Calculated properties

* Hf3GeO8 (space group I-42m): r²SCAN+rVV10 mass per unit volume 9.50 g/cc, E_hull (compound itself excluded from the hull) 10 meV/atom, crystal binding energy relative to isolated atoms 7.28 eV per atom
* Zr2Ir6B (space group Fm-3m): r2SCAN magnetic moment per atom 0.00 μ_B/atom